Computed values

Crystal & Case & Method & Remark & Quadrupole coupling C_Q of ¹⁷O [MHz] \\
\hline
amorphous InGaZnO4 of low density (4.75 g/cm³) & O atom (bonded to 1 In and 2 Zn; to 1 In and 3 Zn without the defect; 1.69 Å from the defect) at interstitial H (charge -1; as a hydroxyl; nearest metals Ga at 2.4 Å, In at 2.5 Å, Zn at 2.7 Å, In at 2.9 Å and In at 3.0 Å) & LAK on r2SCAN geometries & such values missed their lab check; a learned potential made the glass; metals trap two of the electrons, and in HSE06 such forms are almost never as stable as charge +1 & 2.97 \\